HfTa (Cmmm), under +4.5% shear between [001] and [010]; GGA-PBE; average nearest-neighbour interatomic distance: 2.953 Å; minimum first-shell coordination distance d<sub>min</sub> of Ta: 2.953 Å; largest Ta–ligand distance in the first coordination shell: 2.969 Å